CuPt-ordered InGaP2 (R3m, rhombohedral) by DFT (PBE) -> calculated band gap 0.74 eV; vs observed: band gap 1.85 eV (CuPt-ordered, 298 K, ordered alloy, smallest gap observed)
orthorhombic SiSe2 by PET-OMat-S+D3(BJ) (machine-learned potential) -> lowest optical phonon at the zone centre (negative if imaginary) 58.26 cm⁻¹